DFT results

| Crystal | Case | Theory | Remark | Result |
|---|---|---|---|---|
| W (110), bare | inhibitor layer of CF3COOH (bound by CF3COOH → C2OF3* + O* + ½ H2), in-plane cell area 1.48 nm² | r2SCAN+rVV10 | this method missed its lab check on layers' densities and losses; the first product reacted further | differential reaction energy per molecule between coverages of 0 and 0.7 nm⁻² -4.53 eV; differential reaction energy per molecule between coverages of 0.7 and 1.3 nm⁻² -4.63 eV; differential reaction energy per molecule between coverages of 1.3 and 2 nm⁻² -4.42 eV; differential reaction energy per molecule between coverages of 2 and 2.7 nm⁻² -3.74 eV; differential reaction energy per molecule between coverages of 2.7 and 3.4 nm⁻² -3.62 eV; differential reaction energy per molecule between coverages of 3.4 and 4 nm⁻² -2.35 eV |
| bare WC(0001), ending in W | inhibitor layer of aniline (bound by aniline → C6H6N* + ½ H2), in-plane cell area 0.88 nm² | optB88-vdW//r2SCAN+rVV10 | r2SCAN+rVV10 missed its lab check on layers' densities and losses; another form of the layer is likelier | differential reaction energy per molecule between coverages of 0 and 1.1 nm⁻² -1.93 eV; differential reaction energy per molecule between coverages of 1.1 and 2.3 nm⁻² -1.59 eV; differential reaction energy per molecule between coverages of 2.3 and 3.4 nm⁻² -0.30 eV; differential reaction energy per molecule between coverages of 3.4 and 4.6 nm⁻² 0.48 eV |
| Cu (111), bare | inhibitor layer of methanesulfonic acid (bound by MeSO3H → CH3SO3* + ½ H2), in-plane cell area 1.48 nm² | RPBE//r2SCAN+rVV10 | r2SCAN+rVV10 missed its lab check on layers' densities and losses | differential reaction energy per molecule between coverages of 4 and 4.7 nm⁻² 1.24 eV; differential reaction energy per molecule between coverages of 4.7 and 5.4 nm⁻² 1.84 eV; differential reaction energy per molecule between coverages of 5.4 and 6.1 nm⁻² 3.75 eV |
| bare Mo(110) | inhibitor layer of 1,3-diisopropylimidazol-2-ylidene (bound by IiPr → C9H15N2* + ½ H2), 1.54 nm² cell | RPBE//r2SCAN+rVV10 | r2SCAN+rVV10 missed its lab check on layers' densities and losses; its electronic state is in doubt | differential reaction energy per molecule between coverages of 2 and 2.6 nm⁻² 3.03 eV |